crystal  space group  system  theory  remark  result
Mo2C  Pbcn  B trapped at a vacancy of C, B next to 6 Mo  r2SCAN meta-GGA  -  partial charge on boron from Bader analysis -1.10 e; boron atomic volume V from Bader partitioning 9.0 Å3
4H-silicon carbide  P6₃mc  C_{Si}-B_{Si} pair, 4H polytype, charge +1, on the Si site with 4 C at 1.88 to 1.89 Å, atom: B with 3 C at 1.63 Å, part of the defect  r2SCAN meta-GGA  -  ground-state q_Bader(B) 1.79 e
Cu (copper)  Fm-3m  (100) cleavage with B occupying interstitial sites on the fracture plane, boron sheet concentration 3.92/nm², equivalent to 1 in every 4 primitive planar cells, neutral supercell, split at an interlayer distance of 1.79 Å and then relaxed, B on the exposed face  r2SCAN meta-GGA  -  partial charge on boron from Bader analysis -0.18 e; shortest B-Cu interatomic distance 1.926 angstrom; B height above the topmost host atom 0.42 angstrom
bare Cu2O(111)  -  B atom (in B2H6; bonded to 3 H, and to O of the surface) of reacted B2H6 (rearranged), coverage 0.81 per nm²  r2SCAN on r2SCAN+rVV10 geometries  another termination may be more stable; the surface is metastable, as it has a lower form; includes a rearrangement of the slab; other products may be lower  ground-state partial charge on B from Bader analysis 1.94 e